Calculated properties

a-GaZnO (Ga:Zn = 5:1), Ga atom (neighbours O at 1.84, 1.86, 1.86 and 1.86 Å; nearest metal Ga at 2.75 Å; 4.21 Å from the defect) at an O vacancy holding one H (charge 0; as H on metal; the missing O was bonded to 3 Ga; nearest metals Ga at 1.6 Å, Ga at 1.7 Å, Ga at 1.9 Å, Zn at 3.2 Å and Ga at 3.3 Å) by r2SCAN (remark: a learned potential made the glass; this form is never the stable one in HSE06) => local s spin magnetization inside the PAW sphere 0.004 electrons, p spin population ρp inside the atom's PAW sphere 0.003 electrons, d spin density integrated over the atom's PAW sphere 0.000 electrons
a-InGaZnO4, O atom (neighbours Ga at 1.87 Å (which has 3 O), Ga at 1.91 Å (4 O), In at 2.21 Å (5 O); 1.79 Å from the defect) at an O vacancy holding one H (charge 0; as H on metal; the missing O was bonded to 3 In and 1 Ga; nearest metals Ga at 1.7 Å, In at 2.0 Å, In at 2.3 Å, In at 2.5 Å and Ga at 3.4 Å) by HSE06 on r²SCAN geometries (remark: a learned potential made the glass; this form is never the stable one in HSE06) => local s spin magnetization inside the PAW sphere 0.009 electrons, p spin population ρp inside the atom's PAW sphere 0.041 electrons
a-GaZnO (Ga:Zn = 1:1), Zn atom (neighbours O at 1.88, 1.97 and 2.01 Å; nearest metal Zn at 2.81 Å; 1.7 Å from the defect) at an O vacancy (charge +1; the missing O was bonded to 1 Ga and 3 Zn; nearest metals Zn at 1.6 Å, Zn at 1.7 Å, Zn at 2.4 Å, Ga at 3.1 Å and Ga at 3.3 Å) by HSE06 on r²SCAN geometries (remark: a learned potential made the glass; this form is never the stable one in HSE06) => local s spin magnetization inside the PAW sphere 0.065 electrons, p spin population ρp inside the atom's PAW sphere 0.063 electrons, d spin density integrated over the atom's PAW sphere 0.006 electrons
amorphous In-Ga-Zn-O (In:Ga:Zn = 1:3:6), In atom (neighbours O at 2.09, 2.13, 2.14, 2.23 and 2.26 Å; nearest metal Zn at 3.26 Å; 2.48 Å from the defect) at an O vacancy (charge +1; the missing O was bonded to 1 In, 2 Ga and 1 Zn; nearest metals Ga at 1.7 Å, Zn at 1.9 Å, In at 2.5 Å, Ga at 2.7 Å and Ga at 3.0 Å) by LAK on r²SCAN geometries (remark: a learned potential made the glass; it may ionize in a larger cell; this form is never the stable one in HSE06) => local s spin magnetization inside the PAW sphere 0.013 electrons, p spin population ρp inside the atom's PAW sphere -0.001 electrons, d spin density integrated over the atom's PAW sphere 0.002 electrons
amorphous Ga-Zn oxide (Ga:Zn = 2:1), O atom (neighbours Ga at 1.86 Å (which has 5 O), Zn at 1.90 Å (4 O), Zn at 1.92 Å (3 O); 5.41 Å from the defect) at an O vacancy holding one H (charge 0; as H on metal; the missing O was bonded to 2 Ga and 1 Zn; nearest metals Zn at 1.8 Å, Ga at 1.8 Å, Ga at 2.4 Å, Ga at 3.0 Å and Ga at 3.3 Å) by LAK on r²SCAN geometries (remark: a learned potential made the glass; this form is never the stable one in HSE06) => local s spin magnetization inside the PAW sphere 0.007 electrons, p spin population ρp inside the atom's PAW sphere 0.049 electrons
a-Ga2O3, O atom (neighbours Ga at 1.88 Å (which has 3 O), Ga at 1.97 Å (5 O), Ga at 2.03 Å (4 O); 2.02 Å from the defect) at an O vacancy holding one H (charge 0; as H on metal; the missing O was bonded to 3 Ga; nearest metals Ga at 1.8 Å, Ga at 1.8 Å, Ga at 1.9 Å, Ga at 3.1 Å and Ga at 3.7 Å) by LAK on r²SCAN geometries (remark: a learned potential made the glass; this form is never the stable one in HSE06) => local s spin magnetization inside the PAW sphere 0.006 electrons, p spin population ρp inside the atom's PAW sphere 0.044 electrons
amorphous In-Ga-Zn-O (In:Ga:Zn = 1:1:4), Zn atom (neighbours O at 1.89, 1.95 and 1.99 Å; nearest metal Zn at 2.89 Å; 1.95 Å from the defect) at an O vacancy (charge +1; the missing O was bonded to 1 In and 3 Zn; nearest metals Zn at 1.7 Å, Zn at 1.9 Å, In at 2.1 Å, Zn at 2.5 Å and Ga at 3.6 Å) by LAK on r²SCAN geometries (remark: a learned potential made the glass; it may ionize in a larger cell; this form is never the stable one in HSE06) => local s spin magnetization inside the PAW sphere 0.018 electrons, p spin population ρp inside the atom's PAW sphere 0.025 electrons, d spin density integrated over the atom's PAW sphere 0.012 electrons
amorphous In-Ga-Zn-O (In:Ga:Zn = 3:2:1), H atom (neighbours Zn at 1.77 Å (which has 5 O), In at 2.19 Å (4 O); nearest O at 2.54 and 2.70 Å) at an O vacancy holding one H (charge 0; as H on metal; the missing O was bonded to 1 In, 2 Ga and 1 Zn; nearest metals In at 1.8 Å, Ga at 2.0 Å, Zn at 2.2 Å, Ga at 2.5 Å and Ga at 3.5 Å) by r2SCAN (remark: a learned potential made the glass; it may ionize in a larger cell; this form is never the stable one in HSE06) => local s spin magnetization inside the PAW sphere 0.077 electrons
amorphous In-Ga-Zn-O (In:Ga:Zn = 1:1:2), Ga atom (neighbours O at 1.81, 1.85 and 1.85 Å; nearest metal Ga at 3.06 Å; 1.88 Å from the defect) with the most spin in its sphere at an O vacancy (charge +1; the missing O was bonded to 2 Ga and 1 Zn; nearest metals Ga at 1.9 Å, Zn at 2.6 Å, Ga at 2.9 Å, Zn at 3.1 Å and Zn at 3.2 Å) by HSE06 on r²SCAN geometries (remark: a learned potential made the glass; this form is never the stable one in HSE06) => local s spin magnetization inside the PAW sphere 0.109 electrons, p spin population ρp inside the atom's PAW sphere 0.114 electrons, d spin density integrated over the atom's PAW sphere 0.008 electrons
amorphous In-Zn oxide (In:Zn = 1:3), H atom (neighbours Zn at 1.85 Å (which has 4 O), Zn at 1.98 Å (4 O), In at 2.35 Å (5 O); nearest O at 2.22 and 2.36 Å) with the most spin in its sphere at interstitial H (charge 0; as H on metal; nearest metals Zn at 1.8 Å, Zn at 2.0 Å, In at 2.3 Å, In at 3.0 Å and Zn at 3.1 Å) by r2SCAN (remark: a learned potential made the glass; the structure isn't a minimum in HSE06; this form is never the stable one in HSE06) => local s spin magnetization inside the PAW sphere 0.220 electrons
amorphous In-Ga-Zn-O (In:Ga:Zn = 1:2:1), O atom (neighbours Ga at 1.82 Å (which has 3 O), Zn at 1.88 Å (4 O), Zn at 2.06 Å (4 O); 3.15 Å from the defect) at an O vacancy (charge +1; the missing O was bonded to 1 In, 2 Ga and 1 Zn; nearest metals Ga at 1.9 Å, Zn at 2.0 Å, In at 2.3 Å, Ga at 2.5 Å and Ga at 3.1 Å) by LAK on r²SCAN geometries (remark: a learned potential made the glass; this form is never the stable one in HSE06) => local s spin magnetization inside the PAW sphere 0.003 electrons, p spin population ρp inside the atom's PAW sphere 0.060 electrons
a-InGaO (In:Ga = 1:1), In atom (neighbours O at 2.08, 2.16, 2.21, 2.21, 2.26 and 2.32 Å; nearest metal Ga at 3.14 Å; 4.16 Å from the defect) at an O vacancy (charge +1; the missing O was bonded to 2 In and 1 Ga; nearest metals In at 2.1 Å, In at 2.3 Å, Ga at 3.3 Å, In at 3.4 Å and In at 3.6 Å) by HSE06 on r²SCAN geometries (remark: a learned potential made the glass; it may ionize in a larger cell; this form is never the stable one in HSE06) => local s spin magnetization inside the PAW sphere 0.006 electrons, p spin population ρp inside the atom's PAW sphere 0.001 electrons, d spin density integrated over the atom's PAW sphere 0.000 electrons
a-InGaO (In:Ga = 3:1), O atom (neighbours Ga at 1.84 Å (which has 3 O), Ga at 1.92 Å (4 O), In at 2.26 Å (6 O); 2.2 Å from the defect) at an O vacancy (charge +1; the missing O was bonded to 1 In and 2 Ga; nearest metals Ga at 1.7 Å, In at 2.1 Å, Ga at 2.1 Å, Ga at 3.2 Å and In at 3.2 Å) by r2SCAN (remark: a learned potential made the glass; this form is never the stable one in HSE06) => local s spin magnetization inside the PAW sphere 0.006 electrons, p spin population ρp inside the atom's PAW sphere 0.062 electrons
amorphous In-Ga-Zn oxide (In:Ga:Zn = 2:1:2), In atom (neighbours O at 2.13, 2.17, 2.18, 2.21, 2.21 and 2.24 Å; nearest metal Zn at 2.96 Å; 4.85 Å from the defect) at an O vacancy (charge +1; the missing O was bonded to 1 In and 3 Zn; nearest metals In at 2.2 Å, Zn at 2.2 Å, Zn at 2.3 Å, Zn at 2.5 Å and Zn at 3.7 Å) by HSE06 on r²SCAN geometries (remark: a learned potential made the glass; it may ionize in a larger cell; this form is never the stable one in HSE06) => local s spin magnetization inside the PAW sphere 0.004 electrons, p spin population ρp inside the atom's PAW sphere 0.000 electrons, d spin density integrated over the atom's PAW sphere 0.000 electrons
amorphous In-Ga-Zn-O (In:Ga:Zn = 3:1:2), O atom (neighbours Ga at 1.89 Å (which has 4 O), In at 2.19 Å (4 O), In at 2.20 Å (6 O), In at 2.57 Å (5 O); 3.39 Å from the defect) at an O vacancy (charge +1; the missing O was bonded to 1 In, 1 Ga and 2 Zn; nearest metals Ga at 1.8 Å, In at 2.0 Å, Zn at 2.6 Å, Zn at 2.8 Å and Zn at 2.9 Å) by HSE06 on r²SCAN geometries (remark: a learned potential made the glass; the structure isn't a minimum in HSE06; this form is never the stable one in HSE06) => local s spin magnetization inside the PAW sphere 0.006 electrons, p spin population ρp inside the atom's PAW sphere 0.061 electrons